Calculated properties

[LAK on r²SCAN geometries] non-crystalline InGaZnO4, Ga atom (neighbours O at 1.84, 1.84 and 1.88 Å; nearest metal Zn at 2.93 Å; 1.91 Å from the defect) with the most spin in its sphere at an O vacancy (charge +1; the missing O was bonded to 1 In, 1 Ga and 2 Zn; nearest metals Ga at 1.9 Å, Zn at 2.3 Å, In at 2.4 Å, Zn at 2.4 Å and In at 3.6 Å) (remark: a learned potential made the glass; it may ionize in a larger cell; this form is never the stable one in HSE06): local s spin magnetization inside the PAW sphere = 0.128 electrons, p-orbital spin population in the atom's PAW sphere = 0.110 electrons, d-projected spin population within the atomic PAW sphere = 0.002 electrons